Calculated properties

SrPtCl6 [R-3m, #166]
functional: PBEsol
remark: doubtful
average electron effective mass: 0.40 mₑ

Pd8SbP2 [C2/m, #12]
functional: HSE06
electronic density of states near the Fermi level (within about 0.4 eV): 0.287 states/eV per atom

Ba3Al2In4 [C2/m], on the lattice of Sr3Al2In4
functional: PBEsol
average nearest-neighbor distance: 2.960 Å
first-shell ⟨d⟩ at the Ba site: 3.531 Å

La2GaO2 [I4/mmm, #139]
functional: HSEsol+SOC
volume: 22 Å³/atom

Sc2Se2Te [Immm, #71], +0.5% biaxial strain in the (001) plane
functional: PET-OMat-S (machine-learned potential)
volume: 27 Å³/atom

SrCaNI [P-6m2, #187], P3m1 order with 100% unlike pairs
functional: HSE06
volume: 25 Å³/atom

VGa2 [Fddd]
functional: MACE-MPA-0 (machine-learned potential)
Hill shear modulus: 47.54 GPa
polycrystalline Young's modulus (Hill): 116.7 GPa
Poisson's ratio ν_H in the Hill approximation: 0.228
v_L (polycrystal): 4.665 km s⁻¹
polycrystalline transverse sound velocity: 2.771 km s⁻¹
θ_D from the mean sound velocity: 355.1 K

Pb2SeTe, sheet, on the lattice of Sn2SeTe
functional: HSE06
theoretical E_g (direct): 1.216 eV